{"compound": "amorphous Ta–Si–Ti–Ga–O (20.5 at.% Ta, 3.9 at.% Si, 3.9 at.% Ti, 1.8 at.% Ga and 69.8 at.% O)", "method": "r2SCAN+rVV10", "remark": "a learned potential made the glass", "harmonic heat capacity (100 K) [J/(g K)]": 0.143, "harmonic heat capacity (150 K) [J/(g K)]": 0.212, "harmonic heat capacity (200 K) [J/(g K)]": 0.266, "harmonic heat capacity (250 K) [J/(g K)]": 0.308, "harmonic heat capacity (300 K) [J/(g K)]": 0.340, "harmonic heat capacity (400 K) [J/(g K)]": 0.384}
{"compound": "amorphous Sn48In30Ga22 oxide", "method": "r2SCAN+rVV10", "remark": "a learned potential made the glass", "harmonic heat capacity (100 K) [J/(g K)]": 0.166, "harmonic heat capacity (150 K) [J/(g K)]": 0.245, "harmonic heat capacity (200 K) [J/(g K)]": 0.307, "harmonic heat capacity (250 K) [J/(g K)]": 0.353, "harmonic heat capacity (300 K) [J/(g K)]": 0.386, "harmonic heat capacity (400 K) [J/(g K)]": 0.430}
{"compound": "amorphous SiC:H (14 at.% Si, 65 at.% C and 21 at.% H, density 1.864 g/cm³)", "method": "r2SCAN+rVV10", "remark": "a learned potential made the glass", "harmonic heat capacity (100 K) [J/(g K)]": 0.223, "harmonic heat capacity (150 K) [J/(g K)]": 0.392, "harmonic heat capacity (200 K) [J/(g K)]": 0.559, "harmonic heat capacity (250 K) [J/(g K)]": 0.717, "harmonic heat capacity (300 K) [J/(g K)]": 0.863, "harmonic heat capacity (400 K) [J/(g K)]": 1.11}
{"compound": "amorphous AsSeS (atomic ratio As:Se:S = 13:56:31)", "method": "r2SCAN+rVV10", "remark": "a learned potential made the glass", "harmonic heat capacity (100 K) [J/(g K)]": 0.254, "harmonic heat capacity (150 K) [J/(g K)]": 0.307, "harmonic heat capacity (200 K) [J/(g K)]": 0.336, "harmonic heat capacity (250 K) [J/(g K)]": 0.353, "harmonic heat capacity (300 K) [J/(g K)]": 0.363, "harmonic heat capacity (400 K) [J/(g K)]": 0.374}